ordered Ga0.4Al0.6N [I-4m2], at 6 GPa by PBE+D3 -> hole eff. mass (directional harmonic avg.) 0.648 m_e
Li2Ag2SeTe [P4mm] by PBE+D3 -> hole eff. mass (directional harmonic avg.) 0.344 m_e, arithmetic mean of the Voigt and Reuss shear moduli 12.74 GPa, VRH-averaged elastic modulus E 34.26 GPa, elastic tensor component C11 70.33 GPa, elastic tensor component C12 20.46 GPa